r²SCAN predicts that the point defect V_C⁰ in MAX-phase Ti₂CGe (32-atom cell) has a mean outward shift of the defect site's first shell of neighbours of 0.059 Å and a largest shift of a host atom of 0.060 Å. r²SCAN gives the point defect V_O⁰ (site 2 of 5) in SnZr₃Ba₄O₁₂ (space group P4/mmm) (40-atom cell) a mean outward shift of the defect site's first shell of neighbours of 0.012 Å and a largest shift of a host atom of 0.070 Å. GGA-PBEsol gives a neutral P-on-Al antisite (next to 1 As and 3 P) in Al2PAs (space group R3m) (28-atom cell) a mean outward shift of the defect site's first shell of neighbours of 0.041 Å and a largest shift of a host atom of 0.070 Å. DFT-LDA gives the point defect Ti_Ge⁰ in TiMg₂GeO₆ (space group R3) (40-atom cell) a mean outward shift of the defect site's first shell of neighbours of 0.039 Å and a largest shift of a host atom of 0.062 Å. GGA-PBE predicts that the point defect V_O⁰ (site 3 of 6) in Al₃LuO₆ (space group Cm) (30-atom cell) has a mean outward shift of the defect site's first shell of neighbours of -0.016 Å and a largest shift of a host atom of 0.167 Å. GGA-PBEsol predicts that the point defect V_Te⁰ (next to 1 Cd and 3 Hg) in HgCd₃Se₂Te₂ (space group P3m1) (32-atom cell) has a mean outward shift of the defect site's first shell of neighbours of -0.351 Å and a largest shift of a host atom of 0.739 Å. PBE+D3(BJ) predicts that the point defect V_Br⁰ in zirconium(III) bromide (ZrBr₃) (space group P6₃/mcm) (24-atom cell) has a mean outward shift of the defect site's first shell of neighbours of 0.103 Å and a largest shift of a host atom of 0.152 Å. r²SCAN predicts that the point defect V_Li⁰ in Heusler Pd₂LiGe (32-atom cell) has a mean outward shift of the defect site's first shell of neighbours of -0.043 Å and a largest shift of a host atom of 0.043 Å. r²SCAN predicts that a neutral Al vacancy in C15 ScAl2 (space group Fd-3m) (24-atom cell) has a mean outward shift of the defect site's first shell of neighbours of -0.080 Å and a largest shift of a host atom of 0.088 Å. GGA-PBEsol gives the point defect V_Sn⁰ (site 1 of 3) in Sn₃GeO₈ (space group Pmmm) (24-atom cell) a mean outward shift of the defect site's first shell of neighbours of 0.113 Å and a largest shift of a host atom of 0.155 Å. GGA-PBE gives a neutral C vacancy in LaB5C (space group P4mm) (56-atom cell) a mean outward shift of the defect site's first shell of neighbours of -0.004 Å and a largest shift of a host atom of 0.167 Å. GGA-PBEsol gives a neutral Si vacancy (site 1 of 2) in SnSi6Ge7 (space group R3) (28-atom cell) a mean outward shift of the defect site's first shell of neighbours of -0.342 Å and a largest shift of a host atom of 0.580 Å. PBE+D3(BJ) gives the point defect Bi_Sb⁰ (site 3 of 3) in BiSb₃Te₆ (space group Cm) (30-atom cell) a mean outward shift of the defect site's first shell of neighbours of 0.050 Å and a largest shift of a host atom of 0.067 Å. r²SCAN+D3(BJ) predicts that a neutral Te vacancy (next to 6 Bi) in Bi3SbS2Te4 (space group Cm) (30-atom cell) has a mean outward shift of the defect site's first shell of neighbours of -0.104 Å and a largest shift of a host atom of 0.377 Å. rev-vdW-DF2 gives the point defect V_Mo⁰ (next to 6 Te) in Mo₂STe₃ (space group P3m1) (24-atom cell) a mean outward shift of the defect site's first shell of neighbours of -0.093 Å and a largest shift of a host atom of 0.105 Å. GGA-PBE gives the point defect V_Ga⁰ in chalcopyrite CGSe (space group I4̄2d) (32-atom cell) a mean outward shift of the defect site's first shell of neighbours of -0.114 Å and a largest shift of a host atom of 0.164 Å. GGA-PBE predicts that the point defect V_Ge⁰ (next to 4 Pb) in Pb₂SnCGe₂ (space group P3m1) (24-atom cell) has a mean outward shift of the defect site's first shell of neighbours of -0.390 Å and a largest shift of a host atom of 0.462 Å. PBE+D3(BJ) gives the point defect V_Sb⁰ (site 3 of 3) in BiSb₃Se₂Te₄ (space group Cm) (30-atom cell) a mean outward shift of the defect site's first shell of neighbours of -0.032 Å and a largest shift of a host atom of 0.193 Å. GGA-PBEsol gives the point defect V_Si⁰ (site 3 of 9) in Si₉C (space group R3m) (40-atom cell) a mean outward shift of the defect site's first shell of neighbours of -0.107 Å and a largest shift of a host atom of 0.465 Å. GGA-PBE gives the point defect Ga_Sb⁰ (next to 2 Ga and 2 In) in Ga₂InSb₃ (space group Cm) (30-atom cell) a mean outward shift of the defect site's first shell of neighbours of -0.161 Å and a largest shift of a host atom of 0.249 Å. GGA-PBEsol predicts that the point defect V_Co⁰ in NiCoSi₄ (space group P4/mmm) (24-atom cell) has a mean outward shift of the defect site's first shell of neighbours of -0.020 Å and a largest shift of a host atom of 0.215 Å. GGA-PBEsol gives the point defect V_Mg⁰ (site 2 of 2) in Zn₂Mg₃O₅ (space group R3̄m) (40-atom cell) a mean outward shift of the defect site's first shell of neighbours of 0.131 Å and a largest shift of a host atom of 0.159 Å. GGA-PBE predicts that the point defect V_O⁰ (site 2 of 2) in ZnMgO₂ (space group Cmmm) (32-atom cell) has a mean outward shift of the defect site's first shell of neighbours of -0.074 Å and a largest shift of a host atom of 0.266 Å. GGA-PBE predicts that the point defect V_Ti⁰ in titanium orthosilicate (TiSiO₄) (space group F4̄3m) (24-atom cell) has a mean outward shift of the defect site's first shell of neighbours of 0.135 Å and a largest shift of a host atom of 0.759 Å. GGA-PBEsol gives the point defect V_N⁰ (site 6 of 6) in AlGaN₂ (space group P3m1) (48-atom cell) a mean outward shift of the defect site's first shell of neighbours of -0.068 Å and a largest shift of a host atom of 0.083 Å.